Calculated properties

compound; symmetry; system; theory; remark; result
Sr2ZnO2Br2; P-3m1; -; HSEsol; -; calculated bandgap 3.06 eV
TcFeCa2O6; P2_1/c, No. 14; -; r2SCAN; -; "maximum magnetic moment on an individual atom 3.69 μ_B; μ_0M_s 0.00 T; spin polarization ratio at the Fermi energy (absolute value) 0.0 %"
Sn4Rh; P4/mmm, No. 123; -; r2SCAN; -; ΔE_f -0.16 eV/atom
CoMnSi4; P4/mmm, No. 123; -; r2SCAN; -; "mass density 5.06 g/cc; formation energy ΔE_cp relative to the most competing phases 62 meV/atom; cohesive energy (E_coh) 4.69 eV/atom; density of states at the Fermi energy 0.30 per eV per atom"
Sn3BaS4; Pm, No. 6; -; HSE06; -; calculated lowest direct bandgap 1.65 eV
SnInSe2; R3m, No. 160; -; vdW-DF-cx; -; volume per atom 28.9 Å^3/atom
Fe2Ba6O9; Cmmm, No. 65; -; r2SCAN+U; -; volume per atom 17.6 Å^3/atom
Na2CoF4; Pbam; -; r2SCAN+U; the magnetic order is undecided; magnetic moment per atom 0.00 μ_B/atom
Al2PdLa; Cmcm, No. 63; -; r2SCAN; -; "shear modulus G 37 GPa; E 97 GPa"
V2SbP; Cmcm; double counting: fixed, kelvin: 600; PBEsol+DMFT at 600 K with a fixed double counting, paramagnetic; -; "PM-state E_gap (DMFT) 0.0 eV; mass renormalisation factor within DMFT 1.7; Sommerfeld parameter γ per f.u. in dynamical mean-field theory (DMFT) 18.7 mJ/(mol K²); maximum single-axis long-lived local moment of the paramagnetic phase from DMFT 0.7 μ_B; largest DMFT instantaneous on-site magnetic moment (z component) 2.04 μ_B"
InZnPS; I2_12_12_1, No. 24; -; r2SCAN; -; volume per atom 22.7 Å^3/atom
ReRuCl6; P-31m, No. 162; transition: Néel; r2SCAN linear response; -; linear-response Curie–Weiss temperature Θ_CW -248 K
PbBa4Te4S; R3m, No. 160; -; HSE06; -; calculated lowest direct bandgap 2.56 eV
Li2Fe3O8As; Imm2, No. 44; -; r2SCAN+U; -; magnetic moment per atom 0.36 μ_B/atom
TlPF6Ar2; P-3m1, No. 164; -; HSE06; -; calculated lowest direct bandgap 7.65 eV
VNiF6; R-3, No. 148; -; r2SCAN+U; -; mass density 3.87 g/cc